| Compound | Case | Theory | Remark | Result |
|---|---|---|---|---|
| amorphous Al2O3 with 7.2 OH per nm² | reaction C2H5O* + H2O → EtOH + OH* at a full inhibitor layer of ethanol (bound by EtOH + OH* → C2H5O* + H2O; 5.4 per nm²), 1.11 nm² cell | r²SCAN+rVV10 | one patch of a glass that a learned potential made; the reference surface relaxed to a lower form; the slab has a lower form | r(O–Al) for the bond formed, product structure 1.78 Å |
| α-AlF₃(01-12) (CN = 5 site) | ligand transfer F* + Hhfac → hfac* + HF, which hands hfac to a top Al atom (originally bonded to 5 F), in-plane supercell area: 1.92 nm2 | r²SCAN+rVV10 | - | bond distance of the new O–Al bond in the final state 1.86 Å |